First-principles data

ordered Hf₁.₅Ti₀.₅Rh in P4mm, (001)-plane biaxial strain: -1.5% by HSE06 => near-Fermi-level density of states (DOS, window half-width ≈ 0.2 eV) 0.380 states/eV per atom, E_strain 6.901 meV per atom, mean in-plane stress (negative in compression) -4.119 GPa
Nb₃WMo₄ in P4/mmm by rMS-RPBEl => atomic volume 16 Å3/atom